r2SCAN+rVV10 predicts that ZrCp2Cl2 adsorbed on hydroxylated α-Al2O3(0001), with 15.3 bridging OH per nm² (molecular adsorption, coverage 0.73 nm⁻²) has a deformation energy of the surface of 0.07 eV, a deformation energy of the adsorbate of 0.02 eV, an interaction energy of the deformed adsorbate and surface of -1.11 eV and a nonlocal dispersion term of the adsorption energy of -0.54 eV. r2SCAN+rVV10 gives CF3 on the hydroxylated (-111) facet of monoclinic-phase HfO2 bearing both terminal (2.3 nm⁻²) and bridging (2.3 nm⁻²) OH (molecular adsorption, coverage 0.76 nm⁻²) (remark: a bond of the surface opens) a deformation energy of the surface of 3.82 eV, a deformation energy of the adsorbate of 0.67 eV, an interaction energy of the deformed adsorbate and surface of -5.60 eV, a nonlocal dispersion term of the adsorption energy of -0.26 eV, a zero-point energy change on adsorption of 0.07 eV and a highest harmonic wavenumber of the adsorbate of 1430 cm-1. r2SCAN+rVV10 gives ethylenediamine adsorbed on α-cristobalite SiO2(101) with 4.9 single silanols per nm² (molecular adsorption, coverage 0.61 nm⁻²) a deformation energy of the surface of 0.30 eV, a deformation energy of the adsorbate of 0.07 eV, an interaction energy of the deformed adsorbate and surface of -1.53 eV and a nonlocal dispersion term of the adsorption energy of -0.21 eV. r2SCAN+rVV10 predicts that Si(100)-(2×1) with one H on each dimer atom and adsorbed CH3 (molecular adsorption, coverage 0.85 nm⁻²) (remark: at best metastable, as a reacted form is lower in r2SCAN+rVV10; a bond of the surface opens) has a deformation energy of the surface of 2.67 eV, a deformation energy of the adsorbate of 0.36 eV, an interaction energy of the deformed adsorbate and surface of -4.06 eV, a nonlocal dispersion term of the adsorption energy of -0.12 eV, a zero-point energy change on adsorption of 0.17 eV and a highest harmonic wavenumber of the adsorbate of 3102 cm-1. r2SCAN+rVV10 gives RuCpEt(CO)2 adsorbed on hydroxylated anatase TiO2(001), with 4.7 terminal OH per nm² (molecular adsorption, coverage 0.78 nm⁻²) (remark: the real surface's reconstruction is left out) a deformation energy of the surface of 0.03 eV, a deformation energy of the adsorbate of 0.02 eV, an interaction energy of the deformed adsorbate and surface of -0.86 eV and a nonlocal dispersion term of the adsorption energy of -0.49 eV. r2SCAN+rVV10 gives Si2Cl6 adsorbed on β-Si3N4(0001) carrying 6.0 F atoms and 6.0 NH groups per square nanometre (molecular adsorption, coverage 0.67 nm⁻²) a deformation energy of the surface of 0.01 eV, a deformation energy of the adsorbate of 0.08 eV, an interaction energy of the deformed adsorbate and surface of -0.68 eV and a nonlocal dispersion term of the adsorption energy of -0.46 eV. r2SCAN+rVV10 gives Te(iPr)2 adsorbed on bare Cu(111) (molecular adsorption, coverage 0.67 nm⁻²) a deformation energy of the surface of 0.04 eV, a deformation energy of the adsorbate of 0.12 eV, an interaction energy of the deformed adsorbate and surface of -1.92 eV and a nonlocal dispersion term of the adsorption energy of -0.68 eV. r2SCAN+rVV10 gives the TiBr4/Ge(100) adsorption system, bare p(2×2) substrate with buckled dimers (molecular adsorption, coverage 0.78 nm⁻²) a deformation energy of the surface of 0.51 eV, a deformation energy of the adsorbate of 1.62 eV, an interaction energy of the deformed adsorbate and surface of -3.58 eV, a nonlocal dispersion term of the adsorption energy of -0.51 eV, a zero-point energy change on adsorption of 0.00 eV and a highest harmonic wavenumber of the adsorbate of 361 cm-1. r2SCAN+rVV10 gives InMe3 adsorbed on Mo(110), with half a layer of O in threefold hollows (2×1) (coverage 0.89 per nm², intact) (remark: at best metastable, as a reacted form is lower in r2SCAN+rVV10) a deformation energy of the surface of 0.07 eV, a deformation energy of the adsorbate of 0.11 eV, an interaction energy of the deformed adsorbate and surface of -1.20 eV and a nonlocal dispersion term of the adsorption energy of -0.52 eV. r2SCAN+rVV10 gives BMe3 adsorbed on TiN(111), with a full layer of NH in the places of the next N (molecular adsorption, coverage 1.08 nm⁻²) (remark: an idealized termination) a deformation energy of the surface of 0.01 eV, a deformation energy of the adsorbate of 0.00 eV, an interaction energy of the deformed adsorbate and surface of -0.45 eV and a nonlocal dispersion term of the adsorption energy of -0.31 eV. r2SCAN+rVV10 predicts that SiH(NMe2)3 adsorbed on Ru(0001), with a quarter layer of O in hcp hollows (2×2) (coverage 0.99 per nm², intact) (remark: at best metastable, as a reacted form is lower in r2SCAN+rVV10) has a deformation energy of the surface of 0.12 eV, a deformation energy of the adsorbate of 0.49 eV, an interaction energy of the deformed adsorbate and surface of -2.47 eV and a nonlocal dispersion term of the adsorption energy of -1.06 eV.